First-principles data

r²SCAN+rVV10 run on (001)-oriented Cu(NH3)2Br surface (space group C2/c), H termination above half a plane of Cu and NH, from the bulk band edges finished: electron affinity = 1.4 eV
DFT-HSE06 run on YCrO3 (yttrium chromite) (space group Pnma), (121) facet, O termination above 3 O, from the bulk band edges finished: electron affinity = 2.3 eV
DFT-HSE06 run on (001)-oriented ordered GeTe0.75S0.25 surface (space group P2/c), Ge termination above Ge and Te3S, from the bulk band edges finished: electron affinity = 3.7 eV
r²SCAN+U run on (010)-oriented LiLa4NiO8 surface (space group Cmmm), 2 O termination above 2 La, from the bulk band edges finished: electron affinity = 2.7 eV
r²SCAN+rVV10 run on (101)-oriented AgGaTeS surface (space group I212121), Ag termination above S, from the bulk band edges finished: electron affinity = 4.4 eV
DFT-r2SCAN run on (100)-oriented CsSb2F7 surface (space group C2/c), half a plane of F termination above SbF, from the bulk band edges finished: electron affinity = 2.6 eV
DFT-HSE06 run on (110)-oriented copper metaborate CuB2O4 surface, O termination above B, from the bulk band edges finished: electron affinity = 5.0 eV
DFT-r2SCAN run on (0001)-oriented Sr3Mg2Cu2As4 surface (space group P-3m1), Mg termination above As, from the bulk band edges finished: electron affinity = 2.2 eV
DFT-r2SCAN run on (10-11)-oriented ZnIrF6 surface (space group R-3), half a plane of Zn termination above F, from the bulk band edges finished: electron affinity = 7.0 eV
DFT-HSE06 run on (10-12)-oriented BaGa(BO3)F2 surface (space group P63/m), F (out of OF) termination above O (out of OF) and F, from the bulk band edges finished: electron affinity = 1.7 eV
DFT-HSE06 run on HgZn2Te3 (space group Cc), (010) surface, ending in HgZnTe2 over Te, from the bulk band edges finished: electron affinity = 4.1 eV
DFT-HSE06 run on SrSnSiO5 (space group C2/c), (100) surface, ending in O over O and SrSnSiO, from the bulk band edges finished: electron affinity = 2.6 eV